{"formula": "(11-22) hexagonal SnTa4O11 surface", "sg": "P6322", "xc": "r2SCAN", "surface energy σ [J m⁻²]": 1.09}
{"formula": "trigonal VMoC", "sg": "P31m", "xc": "r2SCAN", "crystal density [g/cm³]": 7.58, "decomposition energy (negative if stable) [meV atom⁻¹]": 50, "cohesive energy per atom [eV/atom]": 6.35, "density of states at the Fermi level [per eV per atom]": 0.59}
{"formula": "(110) orthorhombic AcCu3 surface", "sg": "Pnma", "xc": "r2SCAN+rVV10", "vacuum work function [eV]": 2.87}
{"formula": "monoclinic (VO)2(SeO3)3", "sg": "P21/c", "xc": "derived from HSE06, and from the study of self-trapping (r2SCAN, with the carrier's self-interaction removed), with any spin-orbit correction", "calculated separation of the self-trapped hole level from the CBM (any SOC correction included in the gap) [eV]": 1.65}